{"formula": "clean Rh(111)", "case": "Cl atom (in AlCl2; bonded to Al) of the adsorbed product of the step AlCl3 → AlCl2* + Cl*, θ = 1.01 nm⁻²", "xc": "r2SCAN on r2SCAN+rVV10 geometries", "remark": "the product may have lower forms", "Bader charge of Cl (ground state) [e]": -0.80, "Bader charge of Cl (with the core hole, counting its charge) [e]": -0.04, "adsorbate's gain of Bader electrons with the core hole (which overstates the charge transfer)": 0.60}
{"formula": "otherwise H-covered Ge(110)", "case": "loss peak (mostly the Ge-H stretch of GeH bonded to three Ge) in the infrared difference spectrum (after less before, reacting groups only, field normal to the surface, 20 cm-1 line width) of the step SiH3* → SiH* + H2(g) (at two bonded surface atoms (Ge-SiH3 and Ge-H)), 1.4 nm² cell", "xc": "r2SCAN+rVV10", "remark": "not checked against measurements; this method's intensities are noisy on Si and Ge, and weak ones by twofold or more; the product may have lower forms", "infrared intensity lost (per cell, as that of one line of the same height) [km/mol]": 29}